DFT results

B3P2Sb [Imm2] was studied in DFT-PBEsol, where its lowest optical phonon at the zone centre (negative if imaginary) equals 173.3 cm⁻¹. Mg2PtCu [Fm-3m] was studied in PET-MAD-S 1.6 (machine-learned potential), where its lowest optical phonon at the zone centre (negative if imaginary) equals 100.8 cm⁻¹.